Computed values

compound  system  method  remark  result
Ge→N substitution at the NiGe(101)/Ge(111) junction interface  1.79×10¹⁴/cm²  hybrid DFT (HSE06)  another sort of site lies lower; an idealized interface; the same calculation in r2SCAN failed its lab check  energy on the substitutional site in the interior of Ge relative to the main interface site 2.15 eV; energy for Ge-site substitution in the third atomic layer of Ge with respect to the main interfacial site 1.80 eV; relative energy E_rel at the germanium site in the 1st atomic plane of NiGe (main interface site taken as zero) 0.00 eV; energy at an interstitial site in the interface with respect to the main interfacial site -0.07 eV; E(Ge site, bulk NiGe) − E(main interface site) 2.56 eV
Bi (0001) (R-3m)/Ag2SO4 (001) (Fddd) Schottky contact  -  r2SCAN+rVV10 with HSE06 band edges  this method failed a lab check: a barrier's change between two metals on one substrate  barrier height ΦBn 1.16 eV; barrier height ΦBp 2.00 eV
largely disordered CdPt on amorphous ZrO2 with 4.5 O/nm² between them  -  DFT (r2SCAN)  a learned potential made the glass; this method failed its lab check  effective work function of the metal on the dielectric 5.231 eV
a-Tm0.9Zn0.1O1.45 on a Ge substrate  -  dielectric-dependent PBE0  a learned potential made the glass; this method failed its lab check; 4f levels left out  calculated band gap of the dielectric 5.379 eV
BeO (10-10) (P63mc) deposited on CaAl4O7 (100) (C2/c)  -  r2SCAN+rVV10  -  ideal work of separation 1.12 J/m2; shortest nearest-neighbor distance across the interface 1.60 Å; interface dipole barrier 1.61 eV
Cmcm KCuO2(110) on Pna21 ZnGeN2(100)  -  r2SCAN+rVV10  -  ideal work of separation 1.15 J/m2; shortest nearest-neighbor distance across the interface 1.90 Å; interface dipole barrier -3.28 eV
P21/c ZrO2(11-1) on Im-3m Nb(100)  -  r2SCAN+rVV10  this method missed its lab check  out-of-plane static dielectric constant of the film 19.4
amorphous SiO2/largely crystalline HfO2 with an oxide layer of 75% Mo and 25% Gd  -  DFT (r2SCAN)  a learned potential made the glass  shift in threshold voltage -0.372 V; Δt (thickness added to the stack) 4.042 Å; energy per cation relative to the crystalline oxide -0.247 eV
Sb (0001) on O-terminated PdCoO2 (0001) (delafossite type)  -  r2SCAN+rVV10  this method failed its lab check  ideal work of separation 1.41 J/m2; adhesion work (no more than twice the surface energy of the metal) 0.60 J/m2; Young contact angle θY 0 degrees
LaSe on GaN(000-1)  -  DFT (r2SCAN)  -  interfacial energy 1.03 J/m2
Ti5Si3/Ga2AsSb (001) Schottky contact  -  r2SCAN with HSE06 band edges  this method failed a lab check: a barrier's change between two contacts on one III–V crystal; this method failed a lab check: a barrier's change between two nitrides or other such compounds on Si or Ge  barrier height ΦBn 0.28 eV; barrier height ΦBp 0.13 eV
WS2/MoSi2N4 bilayer  -  HSE06 with r2SCAN's spin-orbit shift  -  calculated Eg(MoSi2N4) 2.396 eV; calculated Eg(WS2) 2.044 eV
film of Si3N4 (10-10) (P31c) on FeSi (110) (P213)  -  r2SCAN+rVV10 with HSE06 band edges  -  valence band lineup (Si3N4 measured from FeSi) -1.40 eV; conduction band lineup (Si3N4 measured from FeSi) 3.29 eV
Ni2In/O-terminated diamond (111) Schottky contact  -  DFT (r2SCAN)  -  interfacial energy -2.05 J/m2
Rh (111) (Fm-3m)/In4Sn3O12 (001) (P-1) Schottky contact  -  r2SCAN+rVV10 with HSE06 band edges  this method failed a lab check: a barrier's change between two metals on one substrate  barrier height ΦBn -0.10 eV; barrier height ΦBp 2.88 eV
Sn replacing Ge or Si at the interface between Si0.75Ge0.25 and the Si(001) substrate  1.69×10¹⁴/cm²  DFT (r2SCAN)  the alloy is an ordered stand-in  segregation energy from bulk Si -0.02 eV; ΔE_seg (Si0.75Ge0.25 bulk → interface) -0.01 eV; partition energy ΔE_part (Si0.75Ge0.25 − Si) -0.02 eV; change in the band offsets of Si0.75Ge0.25 relative to Si 0.00 eV